Simulation summary

Ru7Co in Pmmm, +2.4% equibiaxial strain in (001) by DFT-PBEsol -> total magnetic moment per atom 0.19 μB/atom
CdFeCoF6 in C2/c by DFT (r2SCAN) -> total magnetic moment per atom 0.78 μB/atom
Hf3NbFe8 in P3m1, -1.6% uniaxial strain along [0001] by LAK -> total magnetic moment per atom 1.28 μB/atom
VHf3S4Se4 in P-3m1 by DFT-PBE -> total magnetic moment per atom 0.09 μB/atom
MnBi2Se4 in C2/m, -0.5% equibiaxial strain in (001) by DFT-PBEsol -> total magnetic moment per atom 0.71 μB/atom
Li3Ni2O2F3 in I4/mmm by PBE+U -> total magnetic moment per atom 0.00 μB/atom
La2MnFeO6 in Fm-3m by DFT-PBEsol -> total magnetic moment per atom 0.70 μB/atom
Na6MnTe4 in P63mc, FM ordering by PBEsol+U -> total magnetic moment per atom 0.45 μB/atom
HfV3O8 in P-4m2 by PW91 -> total magnetic moment per atom 0.25 μB/atom
CaMn4O8 in R-3m, -1% equibiaxial strain in (0001) by DFT-PBEsol -> total magnetic moment per atom 0.77 μB/atom
MnFe2Ni3 in P4/mmm, -1% equibiaxial strain in (001) by rSCAN -> total magnetic moment per atom 1.79 μB/atom
Li2FeTe2 in P-4m2 by DFT-PBE (remark: not the ground state; doubtful) -> total magnetic moment per atom 0.80 μB/atom
NbVO4 in Cmmm, +0.75% equibiaxial strain in (001) by DFT-PBEsol (remark: not the ground state) -> total magnetic moment per atom 0.00 μB/atom
CsCl-type NiMn by WC -> total magnetic moment per atom 2.16 μB/atom
fcc Ni by DFT (LDA) -> total magnetic moment per atom 0.63 μB/atom [expt.: saturation moment per atom 0.6 μB (bulk)]
YMnFe2Al9 in C2/m by DFT-PBE -> total magnetic moment per atom 0.28 μB/atom